{"compound": "amorphous InGaZnO4 of low density (5.24 g/cm³)", "system": "Ga atom (neighbours O at 1.82, 1.84, 1.87 and 1.88 Å; nearest metal Ga at 3.08 Å; 4.75 Å from the defect) at an O vacancy (charge +1; the missing O was bonded to 1 Ga and 2 Zn; nearest metals Ga at 1.9 Å, Zn at 2.3 Å, Zn at 2.3 Å, Zn at 3.1 Å and In at 3.7 Å)", "method": "LAK on r2SCAN geometries", "remark": "a learned potential made the glass; this form is never the stable one in HSE06", "integrated s spin density within the atom's PAW sphere [electrons]": 0.006, "p component of the local spin magnetization in the PAW sphere [electrons]": 0.006, "spin-up minus spin-down d occupation in the atom's PAW sphere [electrons]": 0.001}
{"compound": "gallium zinc oxide (amorphous, 2 Ga per 1 Zn)", "system": "O atom (neighbours Ga at 1.79 Å (which has 4 O), Ga at 1.85 Å (3 O), Zn at 1.95 Å (4 O); 2.83 Å from the defect) at an O vacancy holding one H (charge 0; as H on metal; the missing O was bonded to 2 Ga and 1 Zn; nearest metals Ga at 1.8 Å, Ga at 2.1 Å, Zn at 2.4 Å, Ga at 3.6 Å and Ga at 3.6 Å)", "method": "HSE06 on r2SCAN geometries", "remark": "a learned potential made the glass; it may ionize in a larger cell; this form is never the stable one in HSE06", "integrated s spin density within the atom's PAW sphere [electrons]": 0.008, "p component of the local spin magnetization in the PAW sphere [electrons]": 0.038}
{"compound": "gallium zinc oxide (amorphous, 1 Ga per 1 Zn)", "system": "Zn atom (neighbours O at 1.95, 2.00, 2.06 and 2.23 Å; nearest metal Zn at 2.73 Å; 1.96 Å from the defect) at an O vacancy (charge +1; the missing O was bonded to 1 Ga and 2 Zn; nearest metals Zn at 1.6 Å, Zn at 2.0 Å, Ga at 2.8 Å, Ga at 3.2 Å and Ga at 3.4 Å)", "method": "r2SCAN", "remark": "a learned potential made the glass; this form is never the stable one in HSE06", "integrated s spin density within the atom's PAW sphere [electrons]": 0.025, "p component of the local spin magnetization in the PAW sphere [electrons]": 0.030, "spin-up minus spin-down d occupation in the atom's PAW sphere [electrons]": 0.015}
{"compound": "indium gallium oxide (amorphous, 1 In per 2 Ga)", "system": "Ga atom (neighbours O at 1.81, 1.94, 1.94 and 2.07 Å; nearest metal Ga at 2.91 Å; 2.08 Å from the defect) at an O vacancy (charge +1; the missing O was bonded to 3 Ga; nearest metals Ga at 2.0 Å, Ga at 2.1 Å, Ga at 2.4 Å, Ga at 2.8 Å and Ga at 3.3 Å)", "method": "r2SCAN", "remark": "a learned potential made the glass; this form is never the stable one in HSE06", "integrated s spin density within the atom's PAW sphere [electrons]": 0.030, "p component of the local spin magnetization in the PAW sphere [electrons]": 0.028, "spin-up minus spin-down d occupation in the atom's PAW sphere [electrons]": 0.004}
{"compound": "gallium zinc oxide (amorphous, 1 Ga per 2 Zn)", "system": "Zn atom (neighbours O at 1.90, 1.91, 2.04 and 2.06 Å; nearest metal Zn at 2.65 Å; 3.97 Å from the defect) at an O vacancy holding one H (charge 0; as H on metal; the missing O was bonded to 2 Ga and 2 Zn; nearest metals Ga at 1.8 Å, Zn at 2.6 Å, Zn at 2.8 Å, Zn at 3.3 Å and Ga at 3.4 Å)", "method": "r2SCAN", "remark": "a learned potential made the glass; this form is never the stable one in HSE06", "integrated s spin density within the atom's PAW sphere [electrons]": 0.001, "p component of the local spin magnetization in the PAW sphere [electrons]": 0.001, "spin-up minus spin-down d occupation in the atom's PAW sphere [electrons]": 0.002}
{"compound": "gallium zinc oxide (amorphous, 1 Ga per 5 Zn)", "system": "Zn atom (neighbours O at 1.93, 1.97 and 2.01 Å; nearest metal Zn at 2.93 Å; 1.97 Å from the defect) at an O vacancy (charge +1; the missing O was bonded to 2 Ga and 1 Zn; nearest metals Ga at 1.6 Å, Zn at 2.0 Å, Ga at 2.9 Å, Zn at 3.0 Å and Ga at 3.4 Å)", "method": "r2SCAN", "remark": "a learned potential made the glass; this form is never the stable one in HSE06", "integrated s spin density within the atom's PAW sphere [electrons]": 0.011, "p component of the local spin magnetization in the PAW sphere [electrons]": 0.022, "spin-up minus spin-down d occupation in the atom's PAW sphere [electrons]": 0.014}
{"compound": "gallium zinc oxide (amorphous, 5 Ga per 1 Zn)", "system": "O atom (neighbours Ga at 1.84 Å (which has 3 O), Zn at 1.87 Å (4 O), Ga at 1.94 Å (5 O); 2.63 Å from the defect) at an O vacancy (charge +1; the missing O was bonded to 2 Ga and 1 Zn; nearest metals Ga at 1.6 Å, Zn at 2.0 Å, Ga at 2.5 Å, Ga at 2.8 Å and Ga at 3.2 Å)", "method": "r2SCAN", "remark": "a learned potential made the glass; this form is never the stable one in HSE06", "integrated s spin density within the atom's PAW sphere [electrons]": 0.008, "p component of the local spin magnetization in the PAW sphere [electrons]": 0.045}
{"compound": "glassy Ga₂O₃", "system": "O atom (neighbours Ga at 1.88 Å (which has 3 O), Ga at 1.92 Å (5 O), Ga at 1.93 Å (5 O); 2.9 Å from the defect) at an O vacancy (charge +1; the missing O was bonded to 3 Ga; nearest metals Ga at 1.8 Å, Ga at 1.9 Å, Ga at 2.2 Å, Ga at 3.4 Å and Ga at 3.5 Å)", "method": "HSE06 on r2SCAN geometries", "remark": "a learned potential made the glass; this form is never the stable one in HSE06", "integrated s spin density within the atom's PAW sphere [electrons]": 0.007, "p component of the local spin magnetization in the PAW sphere [electrons]": 0.066}